Simulation summary

When a tin-on-aluminum substitution (next to 4 As) in Al3As2Sb (space group No. 31) (substituted fraction x = 1/12) is calculated with DFT (PBEsol) (remark: doubtful), the energy of substitution is 1.4 eV.

We ran MS0 on Hf6La7Y (space group No. 38) and found that its cell volume per atom is 29 A^3/atom.